Calculated properties

Q: What does optB88-vdW//rev-vdW-DF2 give for the surface dissociation step N2(ad) → 2 N(ad) on molybdenum(110) with a pre-existing silicon coverage of 16.9 atoms per nm² (1.12 nm² surface supercell) (remark: the same calculation in rev-vdW-DF2 missed its lab check on clean surfaces' barriers; the barrier may be too high, as the path starts above the reactants' lowest state; a lower path, on which other bonds change too, may exist)?
A: The forward barrier Ea,fwd, referenced to the adsorbed reactant is 1.37 eV, the ETS − E(separately adsorbed products) is 3.05 eV and the transition-state energy relative to the gas-phase reactant is 1.20 eV.

Task: estimate the rev-vdW-DF2 result for W(NtBu)2(NMe2)2 adsorbed on bare cubic TaN(100), distorted (coverage 0.65 per nm², intact) (remark: the same calculation in r2SCAN+rVV10 missed its lab check; the thin slab distorts; the surface is metastable, as it has a lower form; at best metastable, as a reacted form is lower in r2SCAN+rVV10; a bond of the surface opens).
Answer: binding energy to the surface (negative if bound) -3.91 eV

Task: estimate the HSE06 result for La on Zr's site in HfZrO4 (P-1) (an ordered alloy, with the pure elements as reservoirs) (remark: a hybrid suits this metal reservoir poorly; not checked against measurements).
Answer: defect formation energy at mid-gap 2.23 eV, thermodynamically stable charge state at EF = E_VBM + Eg/2 -1 e, formation energy at the VBM for charge state +1 3.14 eV and formation energy at the VBM for charge state -1 4.95 eV

Q: What does a mean-field microkinetic model on RPBE//rev-vdW-DF2 (worse than guessing on published processes) give for thermal ALD of CoSi on Co/Si-terminated CoSi(100) from Co(CO)3(NO), then SiH2Cl2 (doses: 10 Pa for 2 s then 100 Pa for 10 s, with 5 s purges) (remark: this model missed its lab check; growth from the precursor alone may be false; the model has no sink for the precursor's carbon, so any that stays limits growth; some by-products' volatility is assumed; saturation is unsure, as dense layers rebuild the surface; self-limited growth, off the film's composition, with solid Si3N4 favoured)?
A: The net Co loading per cycle at T = 200 °C is 0.54 atoms/nm² and the net Si loading per cycle at T = 200 °C is 1.1 atoms/nm².

Q: What does r²SCAN give for a complex of substitutional gallium and substitutional zinc in elemental silicon (q = -1) (remark: such values missed their lab check; one k-point can split like atoms by about 0.3 eV; the frozen core may make Si's shifts 10 to 20% too large)?
A: The mean initial-state Si 2p binding energy shift of 2 atoms at 2.9 Å from the defect centre, relative to the pristine crystal is -0.81 eV, the initial-state Si 2p core-level binding-energy shift relative to the perfect crystal (single atom 3.0 Å from the defect center, lower value of the 2 inequivalent sites at that distance) is -0.85 eV, the initial-state ΔEB(Si 2p) w.r.t. perfect crystal (avg. of 3 atoms at r = 3.0 Å from defect center, higher-valued of 2 site types at this r) is -0.44 eV, the mean initial-state Si 2p binding energy shift of 2 atoms at 4.1 Å from the defect centre, relative to the pristine crystal is -0.38 eV, the mean initial-state Si 2p binding energy shift of 3 atoms at 4.8 Å from the defect centre, relative to the pristine crystal is -0.24 eV and the mean initial-state Si 2p binding energy shift of 3 atoms at 4.9 Å from the defect centre, relative to the pristine crystal is -0.12 eV.

Task: estimate the transition-state theory with Eckart tunneling on ωB97M-V//ωB97X-D3(BJ) result for the gas-phase protolysis Si(CH3)3(N(CH3)2) + HI → SiI(CH3)3 + HN(CH3)2 (remark: this method missed its lab check on rates; overstated, as the saddle lies below the reactants).
Answer: log10 of the per-collision reaction probability at 100 °C in the high-pressure limit -7.3, log10 of the per-collision reaction probability at 200 °C in the high-pressure limit -6.8, log10 of the per-collision reaction probability at 300 °C in the high-pressure limit -6.5 and log10 of the per-collision reaction probability at 400 °C in the high-pressure limit -6.3

Task: estimate the r²SCAN result for a sulfur dopant on an oxygen site in indium gallium zinc oxide (P2/m) (cations ordered, O site, first shell of 1 Ga + 3 In with mean distance 2.15 Å, m_tot = 1 μB at q = +5 and 0 μB at q = +4, metastable (not lowest-energy) state at q = +4) (remark: it has rearranged away from the named sites; one charge is never the lowest (negative U); an unsure charge correction; one charge would lose its carrier to a band; from an extrapolated curve; such barriers missed their lab check, and real ones can be far lower).
Answer: classical e⁻ capture barrier (CCD curve crossing, q_initial = +5) 0.18 eV, nonradiative electron capture barrier in the Marcus approximation, charge state +5 before capture 0.35 eV and hole capture barrier from Marcus theory (initial charge state +4) 0.68 eV

Q: What does HISS give for an O vacancy with added N near the interface of orthorhombic Hf0.5Zr0.5O2(100) on amorphous SiO2 (0.7 Å into the orthorhombic Hf0.5Zr0.5O2 from interface 1) (remark: one site in one model; shallow levels aren't counted; includes a wider rearrangement of the stack; its depth differs with its charge)?
A: The equilibrium defect charge state for EF at the orthorhombic Hf0.5Zr0.5O2 VBM is 4 e and the lowest-energy charge state with the Fermi level at the conduction-band minimum of orthorhombic Hf0.5Zr0.5O2 is -1 e.

Q: What does PBEsol (partly with r2SCAN force constants) + T-matrix and Boltzmann transport give for substitutional scandium in cubic diamond (carbon) (defect charge -1, conc. 1E20 cm-3, temp. 300 K, relaxation-time approx., w/o free-carrier scattering) (remark: the same calculation in r2SCAN missed its lab check on dopants that give free carriers; may not be converged in the phonon mesh; from a small supercell, whose images affect the defect strongly)?
A: The phonon frequency at 50% cumulative lattice thermal conductivity is 9.8 THz and the phonon mean free path Λ corresponding to a normalized cumulative thermal conductivity of 50% is 180 nm.

Task: estimate the r2SCAN+rVV10 result for wurtzite-structure AlN containing 25 at.% magnesium and 12.5 at.% tantalum relative to total cations ((0001) film, +1% biaxial strain, one Al30Mg12Ta6N48 SQS) (remark: this method missed its lab check).
Answer: ε∞,⊥ 4.77 and optical dielectric constant along the c-axis 5.12

Q: What does PBEsol on HSE06 geometries give for Mg on Ga's site next to a vacancy of O in β-Ga2O3 (C2/m) (charge 0, spin 1/2, on the O site with 3 Ga at a mean 1.91 Å and the Ga site with 6 O at a mean 2.00 Å, about C1 symmetry, nucleus: O with 3 Ga at 1.84 to 1.95 Å, 1.85 Å from the atom with the most spin) (remark: this charge is never the stable one)?
A: The ¹⁷O Fermi contact term is -46.3 MHz, the uniaxial hyperfine constant b of the oxygen-17 nucleus (A∥ = a + 2b) is -9.49 MHz, the ¹⁷O NQCC is 6.60 MHz and the integrated spin magnetization in the atom's Voronoi volume is 0.062 electrons.

Task: estimate the r²SCAN result for off-center Co_Zr in zirconium disilicide (Cmcm) (remark: not checked against measurements).
Answer: E_f − E_f,min for Co sites, Zr-rich limit bounded by zero native defect formation energy 2.88 eV, E_f − E_f,min for Co sites, Si-rich limit bounded by zero native defect formation energy 0.00 eV and relative formation energy of Co (most stable site = 0) at chemical potentials midway between the two limits 0.53 eV

Task: estimate the r2SCAN-D4//ωB97X-D3(BJ) result for the gas-phase dissociation CoCp(OH2) → CoCp + H2O (remark: not checked against measurements).
Answer: bond strength (BDE, 0 K) 0.96 eV

Task: estimate the optB88-vdW//r2SCAN+rVV10 result for the reaction RuO4 → RuO3* + O* (opening one of the surface's Si-O bonds) on dried amorphous SiO2 with 1.4 × 10¹⁴ free OH/cm² and strained, exposed surface Si (1.45 nm² surface unit cell) (remark: not checked against measurements; one patch of a glass that a learned potential made; the slab has a lower form).
Answer: energy change from isolated reactants to adsorbed products, surface annealed -0.45 eV

Task: estimate the r2SCAN-D4/SMD//B3LYP-D4 with no outer waters and a literature proton hydration energy result for the aqueous equilibrium [NbO(OH)3(H2O)2] + Cl⁻ + H⁺ ⇌ [NbOCl(OH)2(H2O)2] + H2O (remark: not checked against measurements, and ωB97M-V/SMD's mean absolute error on binding constants is 8.1 log units).
Answer: log_10 K (25 °C) 8.6

Q: What does transition-state theory on r2SCAN+rVV10 (no better than guessing on published processes) give for the initial uptake of tetrakis(dimethylamido)titanium after the inhibitor (dimethylamino)trimethylsilane (100 Pa; a full layer wherever it stays) on bare Ru(0001) versus amorphous Si3N4 with surface densities of 4.3 nm⁻² NH2 and 4.3 nm⁻² NH (at 10 Pa precursor) (remark: this method missed its lab check on sticking probabilities; first steps on ideal surfaces, not a film's selectivity; one patch of a glass that a learned potential made; the limits are for a further step that takes 1 s or no time; the slab has a lower form; this approach missed its lab check on selectivity; uptake on Ru(0001) may be too high)?
A: The lower estimate of log10 of the relative uptake rate, Ru(0001) vs. Si3N4, at T = 150 °C is -13.0, the lower estimate of log10 of the relative uptake rate, Ru(0001) vs. Si3N4, at T = 250 °C is -11.1, the lower estimate of log10 of the relative uptake rate, Ru(0001) vs. Si3N4, at T = 350 °C is -9.7, the orders of magnitude by which uptake on Ru(0001) is faster than on Si3N4 at 150 °C, upper limit is -11.6, the orders of magnitude by which uptake on Ru(0001) is faster than on Si3N4 at 250 °C, upper limit is -9.8 and the orders of magnitude by which uptake on Ru(0001) is faster than on Si3N4 at 350 °C, upper limit is -8.6.

Q: What does r²SCAN give for an O atom (bonded to 4 Zn; 3.18 Å from the defect) at an O vacancy holding one H (charge +1; as H on metal; the missing O was bonded to 4 Zn; nearest metals Zn at 2.0 Å, Zn at 2.0 Å, Zn at 2.0 Å, Zn at 3.0 Å and Zn at 3.4 Å) in amorphous multicomponent oxide with In, Ga and Zn cations in a mole ratio of 1:1:4 (remark: not checked against measurements; a learned potential made the glass; without the cell's charged background, about 0.2 eV higher per unit of positive charge; with the core hole its sign may differ)?
A: The initial-state ΔBE(O 1s) vs. the O mean in the defect-free film is 0.14 eV and the defect-induced initial-state shift in the O 1s binding energy of the same atom is 0.17 eV.

Q: What does HSE06 give for a chromium dopant on an aluminum site in CuAu-I GaAlAs2 (ordered alloy) (remark: this method missed its lab check on levels)?
A: The ZPL (e⁻ capture at q = 0) is 1.02 eV, the relaxation energy E_rel (electron capture, initial charge 0) is 0.18 eV, the average phonon energy ⟨ħω⟩ for electron trapping at a defect of charge 0 is 24 meV, the lower bound on the Huang–Rhys factor S for electron capture in charge state 0 is 7.5, the classical barrier height Eb for radiationless electron capture at defect charge 0 is 0.98 eV and the free-to-bound emission peak (radiative electron capture, initial q = 0) is 0.84 eV.

Q: What does r²SCAN give for W on Ta's site in amorphous TaB2 (mean over sites) (remark: a learned potential made the glass)?
A: The QTAIM charge of W is 0.91 e, the Bader region volume of the W atom is 13.7 Å^3, the atomic magnetic moment of W is 0.0 Bohr magnetons and the separation of the tungsten atom from its closest neighbor is 2.20 Å.

Task: estimate the CCSD(T)//ωB97X-D3(BJ) result for the gas-phase dissociation AlMe(SiMe3) → AlMe + SiMe3 (remark: not checked against measurements).
Answer: bond strength (BDE, 0 K) 1.38 eV

Q: What does r2SCAN+rVV10 give for the reaction Se-Se + HF → Se-F + H-Se of one molecule with one Se-Se bond in amorphous-phase GeSe2 (at one 2.41 Å bond picked for a low transition state and for a low product, with the attacked Se bonded to 1 Ge and 1 Se, and the leaving Se to 1 Ge and 1 Se at an angle of 86° to the bond) (remark: a learned potential made the glass)?
A: The change in zero-point energy on forming the prereaction complex from the gas-phase molecule and the empty glass is 0.04 eV, the ZPE of the transition state minus that of the free gas and the empty glass is -0.05 eV and the ZPE(products) − ZPE(free reactant molecule) − ZPE(empty glass) is -0.01 eV.

Task: estimate the r2SCAN + dilute-defect thermodynamics result for a tantalum interstitial in ditantalum silicide (I4/mcm) (one host Si atom pushed out of its lattice position) (remark: not checked against measurements).
Answer: low-temperature effective formation energy at exact stoichiometry 7.75 eV

Task: estimate the PBE0-D3(BJ)//ωB97X-D3(BJ) result for gaseous MoCl3(NCMe) (name: (acetonitrile)trichloromolybdenum).
Answer: E_elec(S = 1/2) − E_elec(S = 3/2) 0.27 eV

Task: estimate the RPBE + transition-state theory with a kT/h prefactor result for a Si dangling bond (backed by three N) near the interface of SiO2 on Si3N4 (2.0 Å into the amorphous Si3N4 from interface 1, total charge 0, reaction: Si-H → bare Si + H on a nearby anion) (remark: one path at one site in one model; not checked against measurements).
Answer: base-10 logarithm of the zero-point-corrected forward rate in s⁻¹ at 125 °C -25.5 and base-10 logarithm of the zero-point-corrected forward rate in s⁻¹ at 400 °C -9.6

Q: What does ωB97X-D3(BJ) give for the gas-phase protolysis Pt(MeCp)(CH3)3 + HCOOH → Pt(HCOO)(CH3)3 + MeCpH (MeCpH: 1-methylcyclopentadiene)?
A: The Pt-O distance (new bond, first product) is 2.23 Å, the Mayer bond order of the new Pt-O bond in the first product is 0.62, the Pt Hirshfeld charge (first product) is 0.57 e, the length of the newly formed H–C bond in the second product is 1.11 Å and the H–C Mayer bond order in the second product (new bond) is 0.92.

Q: What does B2GP-PLYP-D3(BJ)//ωB97X-D3(BJ) give for CoH(CO)2⁻ formation through loss of neutral CO in DEA to gaseous CoH(CO)3 (remark: not checked against measurements; the double hybrid and the other functionals disagree; spin-contaminated)?
A: The thermochemical onset at 0 K is 2.08 eV.

Q: What does HSE06 give for an N dangling bond (backed by three Ga) near the interface of SiO2 on the polar faces of Al0.25Ga0.75N (1.1 Å into the Al0.25Ga0.75N from interface 2, the N face, (000-1), of Al0.25Ga0.75N against SiO2) (remark: one site in one model; shallow levels aren't counted)?
A: The stable charge state at the VBM of Al0.25Ga0.75N is 0.00 e and the stable defect charge state at EF = EC of Al0.25Ga0.75N is -1 e.

Q: What does HSE06 give for a Zr atom (bonded to 7 O at 2.01 to 2.72 Å; 3.9 Å from the defect's centre; 1.6 Å into the amorphous ZrO2 from the interface) at interstitial H (charge +1; 1.6 Å into the amorphous Al2O3 from the interface) in a stack of a-ZrO2-coated a-Al2O3 (remark: one small model of the interface)?
A: The IAO partial charge on Zr in the ground state is 1.64 e.

Q: What does LDA on r2SCAN+rVV10 geometries give for FE Hf0.5Zr0.5O2(111) (Pca2_1) between (111)-oriented iridium plates with no voltage across them (single-domain ordered-alloy film of 8 cation layers, abrupt interfaces, fcc-Ir coherently strained to the film, cubic fluorite as the polarization reference) (remark: the same calculation in HSE06 missed its lab check)?
A: The electron barrier height for polarization directed away from the interface is 1.80 eV, the electron barrier height for polarization directed toward the interface is 1.92 eV, the Schottky barrier for holes ΦBp (P away from the contact) is 2.16 eV and the hole SBH at the interface on the head side of the polarization vector is 2.04 eV.

Task: estimate the HISS result for a Si dangling bond (backed by three Si, a centre of the Pb family) with P in place of the Si near the interface of structural model 3 of the Si(001)/SiO2 interface (0.9 Å from interface 1 on the Si side) (remark: one site in one model; not checked against measurements).
Answer: passivation reaction energy (negative if exothermic) exchanging atoms with black P and Si (Fermi level at mid-gap of Si) -1.69 eV

Q: What does ωB97X-D3(BJ) give for gaseous Ge(OH)4 (name: tetrahydroxygermane)?
A: The zero-point energy EZP is 1.519 eV.

Task: estimate the r²SCAN result for an O atom (bonded to 1 In and 2 Ga; 2.81 Å from the defect) at an O vacancy (charge 0; the missing O was bonded to 3 In; nearest metals In at 1.8 Å, In at 2.0 Å, In at 2.0 Å, Ga at 3.2 Å and In at 3.6 Å) in amorphous In-Ga oxide (In:Ga = 1:1) (remark: such values missed their lab check; a learned potential made the glass).
Answer: ¹⁷O C_Q 6.11 MHz and asymmetry ηQ of the quadrupole coupling tensor 0.17